Computed values

| Crystal | Symmetry | Case | Method | Remark | Result |
|---|---|---|---|---|---|
| Ir2CuAl4 | R-3m | (10-11) surface, 10.8 Å film | r²SCAN | - | DOS near E$_F$ (about ±0.2 eV) 0.358 states/eV per atom |
| TaW$_2$Mo | - | (010)-oriented film, film thickness ~11 Å, plane indexed on the ordered lattice, Ru replacing the outermost Mo atoms | PBEsol | - | DOS near E$_F$ (about ±0.2 eV) 0.627 states/eV per atom |
| Ta$_5$W$_4$Al (110) | P4/mmm | film 6.9 angstroms in thickness | HSE06 | doubtful | DOS near E$_F$ (about ±0.2 eV) 0.686 states/eV per atom |
| NiFe (100) | P4/nmm | film 3.7 angstroms in thickness | vdW-DF-cx | - | DOS near E$_F$ (about ±0.2 eV) 1.282 states/eV per atom; spin polarisation of the electronic states near the Fermi level -71.82 %; highest spin magnetic moment among all atomic sites 2.895 μ_B |
| IrAuSn$_4$ | - | (101)-oriented film, ~11 Å thick ({111} of the parent cubic lattice) | r²SCAN | - | DOS near E$_F$ (about ±0.2 eV) 0.377 states/eV per atom |
| LaYInGa | - | (110) film, about 8 Å thick, with Pb for the outermost In | MGGAC | - | DOS near E$_F$ (about ±0.2 eV) 0.645 states/eV per atom |
| BaYZn$_2$Ge$_2$ (11-20) | P-3m1 | film 8.5 angstroms in thickness | PBEsol | - | DOS near E$_F$ (about ±0.2 eV) 0.693 states/eV per atom |
| Ca$_2$PdAu | - | (010)-oriented film, approximately 9 Å thick, indexed in the unit cell of the ordered structure | r²SCAN | doubtful | DOS near E$_F$ (about ±0.2 eV) 0.477 states/eV per atom |
| Nb$_6$WRh | I4/mmm | - | r2SCAN+SOC | - | DOS near E$_F$ (about ±0.2 eV) 0.675 states/eV per atom |
| Ge3Te4 | R-3m | - | HSE06 | doubtful | DOS near E$_F$ (about ±0.2 eV) 0.436 states/eV per atom |
| Hf$_3$Ir$_2$RhAl$_3$ | P-62m | - | r2SCAN+rVV10 | - | DOS near E$_F$ (about ±0.2 eV) 0.443 states/eV per atom |
| CaAu$_4$Ag$_2$ (101) | I4/mmm | film 4.3 angstroms in thickness | HSE06 | - | DOS near E$_F$ (about ±0.2 eV) 0.310 states/eV per atom |